DFT results

compound & space group & method & remark & ΔHf [eV per atom] \\
\hline
Li2LaInO4 & #121 & DFT-PBEsol & - & -2.3 \\
SnPbZn2SeTe3 & #6 & SevenNet-l3i5 (machine-learned potential) & - & -0.4 \\
Na2Te5 & #12 & WC & doubtful: it includes the strain energy of another functional's geometry & -0.4 \\
W3Cu & #223 & PET-OMAD-S (machine-learned potential) & - & 0.3 \\
Pb4SnS5 & #12 & DFT-r2SCAN & - & -0.6 \\
Sc4AsS3 & I4/mmm & SCAN+rVV10 & - & -2.0 \\
RbKNa2Se2 & P4mm & DFT-HSE06 & doubtful: it includes the strain energy of another functional's geometry & -1.2 \\
HfTi2Re & #71 & DFT-r2SCAN & - & -0.3 \\